At the PBE level, RbAgSe (I4/mmm, No. 139) shows a density of 3.551 g/cm³, a mean distance to the nearest neighbour of 2.807 Å, a lattice constant a of 12.14 Å, a lattice constant c of 6.912 Å and a mean distance from the Se site to its 2 nearest neighbours of 2.479 Å.
At the r²SCAN level, TiNbSi4 (P21/m, No. 11) shows a density of 4.808 g/cm³, a mean distance to the nearest neighbour of 2.500 Å, a lattice constant a of 7.080 Å, a lattice constant b of 3.580 Å, a lattice constant c of 7.120 Å and a β of the conventional cell of 104.4 °.
According to r²SCAN, cubic lead titanium oxide (Pm-3m, No. 221) has a density of 8.259 g/cm³, a mean distance to the nearest neighbour of 2.131 Å, a lattice constant a of 3.935 Å and a mean distance from the Pb site to its 12 nearest neighbours of 2.783 Å. Experimentally, it has a = 3.96 Å (cubic perovskite). Experimentally, PbTiO3 (P4mm) has a density of 7.9 g/cm³ (single crystal).
According to PBEsol, AuAlGa (F-43m, No. 216) has a density of 8.936 g/cm³, a mean distance to the nearest neighbour of 2.607 Å, a lattice constant a of 6.021 Å and a mean distance from the Al site to its 4 nearest neighbours of 2.607 Å.
According to PBE, inverse perovskite Sm3InN (ε_[001] = -0.75%, uniaxial) has a density of 7.700 g/cm³, a mean distance to the nearest neighbour of 2.703 Å, a shortest distance from In to its first shell of neighbours of 3.531 Å, a longest distance from In to its first shell of neighbours of 3.547 Å and a mean transverse strain of 0.160 %.
According to PBEsol, Sr3V2O5Br2 (I4/mmm, No. 139) has a density of 5.114 g/cm³, a mean distance to the nearest neighbour of 2.297 Å, a lattice constant a of 3.945 Å, a lattice constant c of 25.22 Å and a mean distance from the V site to its 5 nearest neighbours of 1.961 Å.
According to PBE+D3(BJ), hafnium silicon selenide (P4/nmm, No. 129) has a density of 8.938 g/cm³, a mean distance to the nearest neighbour of 2.664 Å, a lattice constant a of 3.576 Å, a lattice constant c of 8.297 Å and a mean distance from the Se site to its 4 nearest neighbours of 2.731 Å. Experiment gives it a density of 8.65 g/cm³ (tetragonal, X-ray density) and a = 3.63, c = 8.32 Å (tetragonal).
According to PBEsol, HfSi5N8 (Pm, No. 6) has a density of 4.475 g/cm³, a mean distance to the nearest neighbour of 1.752 Å, a lattice constant a of 7.773 Å, a lattice constant b of 2.986 Å, a lattice constant c of 7.806 Å and a β of the conventional cell of 118.0 °.
At the PBEsol level, Ti4V2CN (P-3m1, No. 164) shows a density of 5.230 g/cm³, a mean distance to the nearest neighbour of 2.251 Å, a lattice constant a of 2.908 Å, a lattice constant c of 13.85 Å and a mean distance from the V site to its 12 nearest neighbours of 2.856 Å.
At the PBEsol level, ScAgTe2 (R3m, No. 160) shows a density of 6.055 g/cm³, a mean distance to the nearest neighbour of 2.754 Å, a lattice constant a of 4.206 Å, a lattice constant c of 21.92 Å and a mean distance from the Te site to its first shell of neighbours of 2.859 Å.
At the PBEsol level, TlIn3As4 (P3m1, No. 156) shows a density of 6.130 g/cm³, a mean distance to the nearest neighbour of 2.647 Å, a lattice constant a of 4.322 Å, a lattice constant c of 14.21 Å and a mean distance from the As site to its 4 nearest neighbours of 2.653 Å.
At the PBE level, AuPdPtSn (F-43m, No. 216) shows a density of 14.65 g/cm³, a mean distance to the nearest neighbour of 2.832 Å, a lattice constant a of 6.541 Å and a mean distance from the Pd site to its 8 nearest neighbours of 2.832 Å.
At the PBEsol level, Ca2TiNiO6 (P4/mmm, No. 123) shows a density of 4.422 g/cm³, a mean distance to the nearest neighbour of 2.009 Å, a lattice constant a of 5.262 Å, a lattice constant c of 3.834 Å and a mean distance from the Ni site to its 6 nearest neighbours of 1.851 Å.
At the PBE level, YNiCu (Imma) shows a density of 7.158 g/cm³, a mean distance to the nearest neighbour of 2.723 Å, a lattice constant b of 5.246 Å, a lattice constant c of 7.289 Å and a mean distance from the Ni site to its 6 nearest neighbours of 2.598 Å.
According to rev-vdW-DF2, WTiS2Se2 (P3m1, No. 156) has a density of 6.400 g/cm³, a mean distance to the nearest neighbour of 2.462 Å, a lattice constant a of 3.345 Å, a lattice constant c of 12.15 Å and a mean distance from the Ti site to its 6 nearest neighbours of 2.470 Å.
At the PBE level, SnOS (P213, No. 198) shows a density of 5.657 g/cm³, a lattice constant a of 5.807 Å and a mean distance from the Sn site to its 3 nearest neighbours of 2.141 Å. When SnOS (phase not stated) is measured, the density is 5.31 g/cm³ (experimental, not X-ray).
At the PBE level, SnCd2SeTe2 (Imm2) shows a density of 6.633 g/cm³, a mean distance to the nearest neighbour of 2.952 Å, a lattice constant a of 4.325 Å, a lattice constant b of 12.94 Å, a lattice constant c of 6.063 Å and a mean distance from the Cd site to its 6 nearest neighbours of 3.029 Å.
At the PBE+D3(BJ) level, tin(IV) selenide (P63/mmc, No. 194) shows a density of 6.267 g/cm³, a mean distance to the nearest neighbour of 2.814 Å, a lattice constant a of 3.836 Å, a lattice constant c of 11.51 Å and a shortest distance from Sn to another atom of 2.814 Å. Experiment gives SnSe2 (trigonal, P-3m1) a density of 6.01 g/cm³.
At the PBEsol level, platinum dibismuthide (P-3m1, No. 164) (C2/m starting geometry) shows a density of 12.84 g/cm³, a mean distance to the nearest neighbour of 2.760 Å, a lattice constant a of 4.065 Å, a lattice constant c of 5.539 Å and a shortest distance from Pt to another atom of 2.760 Å. Measurements on PtBi2 (pyrite, Pa-3) find a density of 13.526 g/cm³ (298 K).
According to PBE, ordered Sn0.25Ge1.75Pb (Cm, No. 8) has a density of 6.539 g/cm³, a mean distance to the nearest neighbour of 2.659 Å, a lattice constant a of 16.31 Å, a lattice constant b of 4.411 Å, a lattice constant c of 10.68 Å and a β of the conventional cell of 105.8 °.
According to r²SCAN, Zr2Nb3N5 (R-3m) has a density of 7.857 g/cm³, a mean distance to the nearest neighbour of 2.232 Å, a lattice constant a of 3.170 Å, a lattice constant c of 38.70 Å and a mean distance from the Zr site to its 6 nearest neighbours of 2.257 Å.
According to r²SCAN+D3(BJ), GeSSe (P21/m, No. 11) has a density of 4.770 g/cm³, a mean distance to the nearest neighbour of 2.440 Å, a lattice constant a of 6.027 Å, a lattice constant b of 3.506 Å, a lattice constant c of 6.052 Å and a β of the conventional cell of 90.67 °. Experimentally, GeSSe (α) has a density of 4 g/cm³.
According to PBE, Tl2MnCoBr6 (P-3m1) has a density of 5.454 g/cm³, a mean distance to the nearest neighbour of 2.784 Å, a lattice constant a of 7.459 Å, a lattice constant c of 6.332 Å and a mean distance from the Br site to its 2 nearest neighbours of 2.629 Å.
According to rev-vdW-DF2, MgSn3S4 (Pmm2, No. 25) (at 4.5 gigapascals) has a density of 4.882 g/cm³, a mean distance to the nearest neighbour of 2.666 Å and a mean distance from the S site to its 4 nearest neighbours of 2.751 Å.